Simulation summary

Q: What does transition-state theory on PBEsol with r2SCAN+rVV10's prefactor give for an adsorbed Ru monomer on a pseudomorphic Ag double layer on Mo(110) (remark: not checked against measurements; the added element's arrangement is assumed; the prefactor is assumed, and may be tenfold off)?
A: The surface exchange rate per path for the adatom at 25 °C is 0.058 s⁻¹, the surface exchange rate per path for the adatom at 100 °C is 34 s⁻¹, the surface exchange rate per path for the adatom at 250 °C is 47000 s⁻¹ and the surface exchange rate per path for the adatom at 400 °C is 2.6e+06 s⁻¹.

Q: What does transition-state theory on PBEsol with r2SCAN+rVV10's prefactor give for a single Ru adatom on Ge-substituted Cu(100) (Ge in 1/4 of the top layer) (remark: not checked against measurements; a lower route may have been missed; the adatom is metastable, as it's lower once it enters or rearranges the surface; functionals disagree on its spin; the added element's arrangement is assumed; the prefactor is assumed, and may be tenfold off)?
A: The surface exchange rate per path for the adatom at 25 °C is 2.5e+09 s⁻¹, the surface exchange rate per path for the adatom at 100 °C is 1.1e+10 s⁻¹, the surface exchange rate per path for the adatom at 250 °C is 5.8e+10 s⁻¹ and the surface exchange rate per path for the adatom at 400 °C is 1.5e+11 s⁻¹.

Task: estimate the transition-state theory on r2SCAN+rVV10 result for an Al self-adatom on Al(100) (remark: this method missed its lab check on barriers; the prefactor is assumed, and may be tenfold off).
Answer: surface exchange rate per path for the adatom at 25 °C 7e+08 s⁻¹, surface exchange rate per path for the adatom at 100 °C 4.6e+09 s⁻¹, surface exchange rate per path for the adatom at 250 °C 4e+10 s⁻¹ and surface exchange rate per path for the adatom at 400 °C 1.3e+11 s⁻¹

Q: What does transition-state theory on RPBE with r2SCAN+rVV10's prefactor give for a single Ru adatom on W(110) with Mg in a quarter of its top layer (remark: not checked against measurements; the added element's arrangement is assumed; the prefactor is assumed, and may be tenfold off)?
A: The surface exchange rate per path for the adatom at 25 °C is 6.9e-21 s⁻¹, the surface exchange rate per path for the adatom at 100 °C is 2.6e-14 s⁻¹, the surface exchange rate per path for the adatom at 250 °C is 8.3e-07 s⁻¹ and the surface exchange rate per path for the adatom at 400 °C is 0.012 s⁻¹.

Q: What does transition-state theory on RPBE with r2SCAN+rVV10's prefactor give for a single Ir atom adsorbed on Rh(100) (remark: the same calculation in r2SCAN+rVV10 missed its lab check on barriers; functionals disagree on its spin; the prefactor is assumed, and may be tenfold off)?
A: The surface exchange rate per path for the adatom at 25 °C is 0.034 s⁻¹, the surface exchange rate per path for the adatom at 100 °C is 20 s⁻¹, the surface exchange rate per path for the adatom at 250 °C is 29000 s⁻¹ and the surface exchange rate per path for the adatom at 400 °C is 1.7e+06 s⁻¹.

Task: estimate the transition-state theory on RPBE with r2SCAN+rVV10's prefactor result for a single Ir adatom on Ir(111) with Mg in a quarter of its top layer (remark: not checked against measurements; the added element's arrangement is assumed; the prefactor is assumed, and may be tenfold off).
Answer: surface exchange rate per path for the adatom at 25 °C 0.00017 s⁻¹, surface exchange rate per path for the adatom at 100 °C 0.30 s⁻¹, surface exchange rate per path for the adatom at 250 °C 1500 s⁻¹ and surface exchange rate per path for the adatom at 400 °C 170000 s⁻¹

Task: estimate the transition-state theory on RPBE with r2SCAN+rVV10's prefactor result for a single Mo atom adsorbed on Au(100) (remark: the same calculation in r2SCAN+rVV10 missed its lab check on barriers; the adatom is metastable, as it's lower once it enters or rearranges the surface; functionals disagree on its spin; the prefactor is assumed, and may be tenfold off; only a scale, as the barrier is under 3 kT).
Answer: surface exchange rate per path for the adatom at 25 °C 2e+11 s⁻¹, surface exchange rate per path for the adatom at 100 °C 3.6e+11 s⁻¹, surface exchange rate per path for the adatom at 250 °C 6.8e+11 s⁻¹ and surface exchange rate per path for the adatom at 400 °C 9.7e+11 s⁻¹

Task: estimate the transition-state theory on RPBE result for a single Ir atom adsorbed on Co(10-10) (remark: the same calculation in r2SCAN+rVV10 missed its lab check on barriers; the prefactor is assumed, and may be tenfold off).
Answer: surface exchange rate per path for the adatom at 25 °C 0.0042 s⁻¹, surface exchange rate per path for the adatom at 100 °C 3.9 s⁻¹, surface exchange rate per path for the adatom at 250 °C 9100 s⁻¹ and surface exchange rate per path for the adatom at 400 °C 670000 s⁻¹

Q: What does transition-state theory on r2SCAN+rVV10 give for a single Mo adatom on Al-substituted Ta(110) (Al in 1/4 of the top layer) (remark: not checked against measurements; the added element's arrangement is assumed; the prefactor is assumed, and may be tenfold off)?
A: The surface exchange rate per path for the adatom at 25 °C is 1.6e-14 s⁻¹, the surface exchange rate per path for the adatom at 100 °C is 3.6e-09 s⁻¹, the surface exchange rate per path for the adatom at 250 °C is 0.0045 s⁻¹ and the surface exchange rate per path for the adatom at 400 °C is 11 s⁻¹.

Task: estimate the transition-state theory on PBEsol result for a single Mo adatom on Ge-substituted Ru(0001) (Ge in 1/4 of the top layer) (remark: not checked against measurements; the added element's arrangement is assumed; the prefactor is assumed, and may be tenfold off).
Answer: surface exchange rate per path for the adatom at 25 °C 6.1e-06 s⁻¹, surface exchange rate per path for the adatom at 100 °C 0.022 s⁻¹, surface exchange rate per path for the adatom at 250 °C 250 s⁻¹ and surface exchange rate per path for the adatom at 400 °C 43000 s⁻¹